DFT results

Si(111), with one OH on each top Si atom, etch step (*Si)3Si(OH) + HF(g) → (*Si)3SiF + H2O(g) (HF replacing OH), 1.15 nm² cell | ωB97M-V//r2SCAN+rVV10 (remark: not checked against measurements) | adsorption energy before reaction (negative if bound) -0.69 eV | reaction energy (from the separated reactants to the separated products) -0.29 eV | reaction energy (from the separated reactants to the adsorbed products, before desorption) -0.60 eV | desorption energy of the gaseous product 0.31 eV
amorphous SiO2 with 1.4 free OH per nm², etch step (*O)3SiF + HCl(g) → (*O)2SiClF + *OH (HCl breaking the Si-O back bond), at the Si that starts bonded to F at 1.58, O at 1.63, O at 1.63 and O at 1.65 Å, whose 1.65 Å bond breaks, 1.45 nm² cell | HSE06-D3(BJ)//r2SCAN+rVV10 with a ωB97M-V cluster correction (remark: not checked against measurements; one patch of a glass that a learned potential made; one site of one small amorphous model; the surface is metastable, as it has a lower form) | adsorption energy before reaction (negative if bound) -0.40 eV